CdO<sub>2</sub>Zn (P3m1, no. 156), -1% [0001] uniaxial strain by GGA-PBEsol => mean transverse strain 0.427 %
Al<sub>2</sub>AsSb (R3m, no. 160) by GGA-PBE => hole mass (harmonic mean over directions) 0.180 m_e, shear modulus (Hill average) 33.19 GPa, Young's modulus (Hill average) 83.16 GPa, elastic constant C11 104.8 GPa, elastic constant C12 33.16 GPa
Mg<sub>2</sub>O<sub>3</sub>Zn (P-3m1, no. 164), -1% [0001] uniaxial strain by rigid-ion Morse (force field) => energy relative to the unstrained cell 0.802 meV/atom, uniaxial stress, positive in tension -2.732 GPa
Li6CS (P-6m2), +3% biaxial strain in the (0001) plane, other dimensions held by GGA-PBEsol => theoretical band gap 0.0 eV
BiCu<sub>2</sub>Sb (P-6m2, no. 187), -3% (0001) biaxial strain, out-of-plane dimension fixed by GGA-PBE => density of states within about 0.2 eV of the Fermi level 0.399 states/eV per atom, mean Fermi velocity 8.152 10⁵ m/s
AlGa<sub>3</sub>O<sub>6</sub> (Cm, no. 8), strained +0.75% in shear between [100] and [010] by GGA-PBEsol => mean distance to the nearest neighbour 1.857 Å, shortest distance from O to its first shell of neighbours 1.834 Å, longest distance from O to its first shell of neighbours 2.071 Å
CdZnCl4 (C2/m) by PBEsol+D3(BJ) => volume 21 Å³/atom
hexagonal Y2O2S (P-3m1), +2% biaxial strain in the (11-20) plane by PET-OMat-S (machine-learned potential) => energy relative to the unstrained cell 8.250 meV/atom, mean in-plane stress, positive in tension 3.921 GPa
As2Te3 (C2/m), +1.6% uniaxial strain along [100] by PBE+D3(BJ) => longest distance from Te to its first shell of neighbours 3.134 Å, mean transverse strain -0.241 %
As<sub>2</sub>In<sub>3</sub>P (I-4m2, no. 119) by PET-OMat-S (machine-learned potential) => volume 29 Å³/atom
Ti3W4 (Fmmm) by r2SCAN+rVV10 => density of states within about 0.2 eV of the Fermi level 1.120 states/eV per atom
GaInTe<sub>2</sub> (P-6m2, no. 187) by PBE+D3(BJ) => volume 32 Å³/atom
AlGa<sub>5</sub>P<sub>6</sub> (Pm, no. 6), under biaxial strain of -3% in the (001) plane by GGA-PBEsol => hole mass (harmonic mean over directions) 0.245 m_e, energy relative to the unstrained cell 23.90 meV/atom, mean in-plane stress, positive in tension -6.469 GPa
O<sub>8</sub>Ti<sub>3</sub>V (C2/m, no. 12), under biaxial strain of +0.75% in the (100) plane by PW91+U => net moment 0.1 μB/atom
La2Pd4Ga3Al3 (P6/mmm), +1% biaxial strain in the (10-10) plane by GGA-PBE => volume 19 Å³/atom
C<sub>2</sub>SiTa (Pm, no. 6), -0.75% [001] uniaxial strain by GGA-PBE => volume 12 Å³/atom
spinel CdGa2O4 (Fd-3m) by MACE-MPA-0 (machine-learned potential) => volume 12 Å³/atom
AuC<sub>6</sub> (P6/mmm, no. 191), at a pressure of 6 GPa by GGA-PBE => volume 11 Å³/atom
CoNiO<sub>4</sub>Zn<sub>2</sub> (C2/m, no. 12) by PBE+U => net moment 0.0 μB/atom
AlO<sub>3</sub>Ti (R32, no. 155) by GGA-PBEsol => volume 9 Å³/atom
delta′-NNb (P6<sub>3</sub>/mmc, no. 194), starting from the P63/mmc structure by MS2 => density of states within about 0.2 eV of the Fermi level 0.191 states/eV per atom, mean Fermi velocity 4.373 10⁵ m/s
FeB-type NiY, strained +1.12% in shear between [010] and [001] by GGA-PBEsol => density of states within about 0.2 eV of the Fermi level 0.759 states/eV per atom
AsGaInN (R3m, no. 160), +2.4% (0001) biaxial strain, out-of-plane dimension fixed by PET-MAD-S 1.6 (machine-learned potential) => energy relative to the unstrained cell 9.329 meV/atom, mean in-plane stress, positive in tension 3.169 GPa
B2 AlIr (Pm-3m, no. 221), at a pressure of 2.5 GPa by GGA-PBE => theoretical band gap 0.0 eV